Computed values

Crystal	System	Functional	Remark	Result
amorphous Si₃N₄, surface groups: 4.3 NH₂/nm² + 4.3 NH/nm²	reaction Ru(PhEt)(Et-chd) → Ru(PhEt)* + Et-chd (Ru(PhEt)(Et-chd) = (1-ethyl-1,4-cyclohexadiene)(ethylbenzene)ruthenium) at a full inhibitor layer of acetylacetone (enol) (bound by Hacac + NH2* → C5H7O2* + NH3; 3.4 per nm²), less one molecule per cell,, 1.16 nm² supercell, gas pressure 10 Pa	transition-state theory on rev-vdW-DF2//r²SCAN+rVV10	not checked against measurements; from a constrained structure, not a true saddle; its edge-sharing tetrahedra may be unusually reactive; one patch of a glass that a learned potential made; the slab has a lower form; with estimated vibrations	log10 of the rate constant from the adsorbed state in s⁻¹ at 250 °C 5.6
OH-terminated amorphous HfO₂ (6.7 OH nm⁻²)	reaction [C6H6N]* + HfCp(NMe2)3 → NMe2* + [C6H6N]Hf(C5H5)(NMe2)2 (HfCp(NMe2)3 = (cyclopentadienyl)tris(dimethylamido)hafnium) at a full inhibitor layer of aniline (bound by aniline + OH* → C6H6N* + H2O; 4.2 per nm²), 1.19 nm² supercell, gas pressure 10 Pa	transition-state theory on ωB97M-V//r²SCAN+rVV10	not checked against measurements; from a constrained structure, not a true saddle; one patch of a glass that a learned potential made; with estimated vibrations	log10 of the rate constant from the adsorbed state in s⁻¹ at 250 °C -25.2
bare Cu(111)	reaction SiH3(NiPr2) → C6H16NSi* + H* (by C-H scission; SiH3(NiPr2) = (diisopropylamino)silane) at a full inhibitor layer of aniline (bound by aniline → C6H6N* + ½ H2; 5.4 per nm²), less one molecule per cell,, 1.48 nm² cell, gas at 10 Pa	transition-state theory on optB88-vdW//r²SCAN+rVV10	not checked against measurements; with estimated vibrations	log10 of the rate constant from the adsorbed state in s⁻¹ at 250 °C -13.5
bare (0001) face of cobalt	reaction Ru(EtCp)2 → Ru(EtCp)* + EtCp* (Ru(EtCp)2 = bis(ethylcyclopentadienyl)ruthenium) at a full inhibitor layer of bis(dimethylamino)dimethylsilane (bound by SiMe2(NMe2)2 → SiC6H17N2* + ½ H2; 0.7 per nm²), 1.47 nm² supercell, gas pressure 10 Pa	transition-state theory on optB88-vdW//r²SCAN+rVV10	not checked against measurements; from a constrained structure, not a true saddle; the inhibitors move aside, over an unknown barrier; with estimated vibrations	log10 of the rate constant from the adsorbed state in s⁻¹ at 250 °C 11.4
OH-terminated amorphous SiO₂ (4.1 OH nm⁻²)	reaction MoF6 → MoF5* + F* at a full inhibitor layer of bis(dimethylamino)dimethylsilane (bound by SiMe2(NMe2)2 + H* → SiC4H12N* + C2H7N; 2.1 per nm²), less one molecule per cell,, 1.45 nm² supercell, gas pressure 10 Pa	transition-state theory on HSE06-D3(BJ)//r²SCAN+rVV10	not checked against measurements; its electronic state is in doubt; one patch of a glass that a learned potential made; the reference layer relaxed to a lower form; the slab has a lower form; with estimated vibrations	log10 of the rate constant from the adsorbed state in s⁻¹ at 400 °C -2.0
Cu2O(100) with 5.6 bridging OH per nm² (a model of copper's native oxide)	reaction [C6H6N]* + MoCl5 → Cl* + [C6H6N]MoCl4 at a full inhibitor layer of aniline (bound by aniline + OH* → C6H6N* + H2O; 4.2 per nm²), less one molecule per cell,, 1.43 nm² cell, gas at 10 Pa	transition-state theory on rev-vdW-DF2//r²SCAN+rVV10	not checked against measurements; a structure isn't fully relaxed; from a constrained structure, not a true saddle; the adsorbed precursor is ionized, so this holds only at about one per cell; with estimated vibrations	log10 of the rate constant from the adsorbed state in s⁻¹ at 400 °C 0.3
bare Ru(0001)	reaction Ti(NMe2)4 → Ti(NMe2)3* + NMe2* (Ti(NMe2)4 = tetrakis(dimethylamido)titanium) at a full inhibitor layer of butanethiol (bound by BuSH → C4H9S* + ½ H2; 5.7 per nm²), less one molecule per cell,, 1.57 nm² cell, gas at 10 Pa	transition-state theory on optB88-vdW//r²SCAN+rVV10	not checked against measurements; from a constrained structure, not a true saddle; with estimated vibrations	log10 of the rate constant from the adsorbed state in s⁻¹ at 250 °C -38.7
amorphous Al2O3 with 7.2 OH per nm²	reaction O-H* + MoF6 → O-MoF5* + HF at a full inhibitor layer of butylphosphonic acid (bound by BuPO3H2 + OH* → PC4H10O3* + H2O; 5.4 per nm²), less one molecule per cell,, 1.11 nm² cell, gas at 10 Pa	transition-state theory on HSE06-D3(BJ)//r²SCAN+rVV10	not checked against measurements; one patch of a glass that a learned potential made; the reference layer relaxed to a lower form; the slab has a lower form; with estimated vibrations	log10 of the rate constant from the adsorbed state in s⁻¹ at 400 °C 0.6
bare (110) face of molybdenum	reaction [CH3O3S]* + MoO2Cl2 → Cl* + [CH3O3S]MoO2Cl* at a full inhibitor layer of methanesulfonic acid (bound by MeSO3H → CH3SO3* + ½ H2; 5.9 per nm²), 1.54 nm² supercell, gas pressure 10 Pa	transition-state theory on optB88-vdW//r²SCAN+rVV10	not checked against measurements; the top may be a constrained point on the way into the layer; with estimated vibrations	log10 of the rate constant from the adsorbed state in s⁻¹ at 400 °C -1.8
Si(100)-(2×1), with one Cl on each dimer atom	reaction AsH3 → AsH2* + H* (opening one of the surface's Si-Si bonds), 1.18 nm² cell, gas at 10 Pa	transition-state theory on ωB97M-V//r²SCAN+rVV10	r2SCAN+rVV10 missed its lab check on sticking probabilities; with estimated vibrations	log10 of the rate constant from the adsorbed state in s⁻¹ at 250 °C -10.4
clean (100)-oriented TiN surface	reaction SiMe3(NMe2) → SiMe3* + NMe2* (SiMe3(NMe2) = (dimethylamino)trimethylsilane), 1.16 nm² supercell, gas pressure 10 Pa	transition-state theory on optB88-vdW//r²SCAN+rVV10	r2SCAN+rVV10 missed its lab check on sticking probabilities; with estimated vibrations	log10 of the rate constant from the adsorbed state in s⁻¹ at 250 °C 0.8
H/Si₀.₅Ge₀.₅(100)-(2×1) (two H per dimer, one on each atom)	reaction AsH3 → AsH2* + H* (opening one of the surface's Si-Ge bonds), 1.22 nm² supercell, gas pressure 10 Pa	transition-state theory on optB88-vdW//r²SCAN+rVV10	r2SCAN+rVV10 missed its lab check on sticking probabilities; one random arrangement of the alloy	log10 of the rate constant from the adsorbed state in s⁻¹ at 250 °C -5.0
AlN(0001) slab in which three of every four top aluminum atoms carry NH₂ and the fourth carries NH₃	reaction N-H* + Mo(MeCp)(CO)2(NO) → N-Mo(CO)2(NO)* + MeCpH (Mo(MeCp)(CO)2(NO) = dicarbonyl(methylcyclopentadienyl)(nitrosyl)molybdenum), 1.00 nm² supercell, gas pressure 10 Pa	transition-state theory on HSE06-D3(BJ)//r²SCAN+rVV10	r2SCAN+rVV10 missed its lab check on sticking probabilities; a higher saddle may lie on the way; the polar slab has an unscreened field; with estimated vibrations	log10 of the rate constant from the adsorbed state in s⁻¹ at 250 °C -15.1
bare W(110)	reaction [C5H7O2]* + MoO2Cl2 → Cl* + [C5H7O2]MoO2Cl* at a full inhibitor layer of acetylacetone (enol) (bound by Hacac → C5H7O2* + ½ H2; 2.7 per nm²), 1.48 nm² cell, gas at 10 Pa	transition-state theory on optB88-vdW//r²SCAN+rVV10	not checked against measurements; an unconfirmed saddle; the top may be a constrained point on the way into the layer; with estimated vibrations	log10 of the rate constant from the adsorbed state in s⁻¹ at 400 °C 3.4
amorphous Si2N2O with 1.7 NH2, 3.4 OH and 3.4 NH per nm²	reaction N-H* + Si3H8 → N-SiH(SiH3)2* + H2, 1.18 nm² cell, gas at 10 Pa	transition-state theory on ωB97M-V//r²SCAN+rVV10	r2SCAN+rVV10 missed its lab check on sticking probabilities; its edge-sharing tetrahedra may be unusually reactive; one patch of a glass that a learned potential made; the slab has a lower form; with estimated vibrations	log10 of the rate constant from the adsorbed state in s⁻¹ at 250 °C -5.0
hydroxylated m-ZrO₂(-111), bridging OH coverage 4.5 nm⁻²	reaction [C5H13O2Si]* + Ru(tmm)(CO)3 → [C5H13O2Si]Ru(tmm)(CO)2* + CO (Ru(tmm)(CO)3 = tricarbonyl(trimethylenemethane)ruthenium) at a full inhibitor layer of trimethoxy(propyl)silane (bound by Si(nPr)(OMe)3 + H* → SiC5H13O2* + CH4O; 2.3 per nm²), 1.33 nm² supercell, gas pressure 10 Pa	transition-state theory on ωB97M-V//r²SCAN+rVV10	not checked against measurements; from a constrained structure, not a true saddle; with estimated vibrations	log10 of the rate constant from the adsorbed state in s⁻¹ at 250 °C -28.2